First-principles data

formula	symmetry	case	theory	remark	result
monoclinic ZrW2NbC4	C2/m	-	r²SCAN	-	volume 11 Å³ per atom
orthorhombic K3BrI2	Imm2	-	MS-PBEl	doubtful	hole mass (harmonic mean over directions) 5.892 m_e
CaYZn2Ga2	P-3m1	-1% biaxial strain in the (0001) plane	LDA	-	density of states within about 0.2 eV of the Fermi level 0.430 states/eV per atom
monoclinic CaIn2SiO6	Cc	-	EV93	doubtful	hole mass (harmonic mean over directions) 2.611 m_e
orthorhombic ordered In2CS0.5Te0.25Se0.25	Imm2	-	SG4	doubtful: it includes the strain energy of another functional's geometry	formation energy 0.5 eV per atom
cubic NaBa4Ta3O12	Im-3m	+4.5% shear, axes [110] and [001]	HSE06	-	calculated band gap 4.5 eV
Ba3Sc4O9	R-3	-	PBEsol	doubtful	hole mass (harmonic mean over directions) 1.464 m_e
hexagonal Ti2CrRuN4	P-6m2	-	SevenNet-l3i5 (machine-learned potential)	-	bulk modulus 266 GPa